DFT results

Task: estimate the DFT-HSE06 result for the neutral gallium vacancy (V_Ga) (site 3 of 4) in triclinic Ga2PSb (P1) (32 atoms per supercell).
Answer: theoretical widest gap near the Fermi level 0.418 eV and theoretical gap between filled and empty levels 0.000 eV

Task: estimate the DFT-HSE06 result for an aluminum atom occupying a germanium lattice site (Al_Ge) (site 3 of 3) in orthorhombic Ge3Si (Pmc21) (substitution level 1/24).
Answer: theoretical widest gap near the Fermi level 0.585 eV and theoretical gap between filled and empty levels 0.000 eV

Q: What does HSEsol give for a 2D sheet of CrO6Pd2 (remark: doubtful)?
A: The theoretical widest gap near the Fermi level is 1.426 eV.

Task: estimate the PBEsol+D3 result for Sn substituting for Ga (next to 3 As and 1 Se) in Ga5As3Se3 (Pmm2) (1 in 30).
Answer: theoretical widest gap near the Fermi level 0.255 eV and theoretical gap between filled and empty levels 0.000 eV
As measured, undoped Ga2.5As1.5Se1.5 (alloy, sphalerite, F-43m) has a band gap of 1.6 eV (conductivity and Hall vs temperature).

Q: What does HSE12 give for Hf3SnO8 (C2/m)?
A: The theoretical widest gap near the Fermi level is 5.027 eV and the theoretical gap between filled and empty levels is 5.027 eV.

Q: What does M05-2X give for the neutral oxygen vacancy (V_O) (site 3 of 4) in monoclinic Co2O7P2 (P21/c) (44 atoms per supercell) (remark: not the ground state)?
A: The theoretical widest gap near the Fermi level is 8.111 eV, the theoretical gap between filled and empty levels is 8.111 eV, the net spin moment of the cell is 24 μB and the largest spin moment on one atom is 2.821 μB.

Task: estimate the B3LYP result for SnSiO4 (Cmmm).
Answer: theoretical widest gap near the Fermi level 4.216 eV and theoretical gap between filled and empty levels 4.216 eV

Q: What does evGW0@PBEsol give for a chlorine atom occupying an iodine lattice site (Cl_I) in monoclinic BrHIK (Pm) (substitution level 1/8)?
A: The theoretical widest gap near the Fermi level is 6.297 eV and the theoretical gap between filled and empty levels is 6.297 eV.

Q: What does DFT-HSE06 give for 4H-Ge?
A: The theoretical widest gap near the Fermi level is 0.617 eV and the theoretical gap between filled and empty levels is 0.617 eV.

Task: estimate the SOGGA result for a selenium atom occupying a nitrogen lattice site (Se_N) (site 3 of 3) in monoclinic C3N6Y2 (C2/m) (substitution level 1/18) (remark: doubtful).
Answer: theoretical widest gap near the Fermi level 0.837 eV

Q: What does DFT-HSE06 give for Te substituting for As (site 1 of 5) in In5GaAs5Sb (Cm) (1 in 15)?
A: The theoretical widest gap near the Fermi level is 0.304 eV and the theoretical gap between filled and empty levels is 0.000 eV.

Task: estimate the DFT-HSE06 result for a neutral K vacancy in KBi2SbO6 (R3) (40-atom cell).
Answer: theoretical widest gap near the Fermi level 2.483 eV, theoretical gap between filled and empty levels 0.900 eV, net spin moment of the cell 1 μB and largest spin moment on one atom 0.146 μB

Q: What does DFT-HSE06 give for a neutral antimony-on-phosphorus antisite (Sb_P) (site 3 of 3) in rhombohedral Al2B2P3Sb (R3m) (32 atoms per supercell)?
A: The theoretical widest gap near the Fermi level is 1.172 eV and the theoretical gap between filled and empty levels is 1.172 eV.

Task: estimate the DFT-PBEsol result for Cs2Sn2O3 (R-3m).
Answer: theoretical widest gap near the Fermi level 0.855 eV and theoretical gap between filled and empty levels 0.855 eV

Task: estimate the MS1 result for orthorhombic B2BaGa2O7 (Cmcm).
Answer: theoretical widest gap near the Fermi level 4.710 eV and theoretical gap between filled and empty levels 4.710 eV

Task: estimate the DFT-HSE06 result for tetragonal O6Ta2V (P42/mnm) (remark: not the ground state).
Answer: theoretical widest gap near the Fermi level 1.266 eV, theoretical gap between filled and empty levels 1.266 eV and largest spin moment on one atom 2.550 μB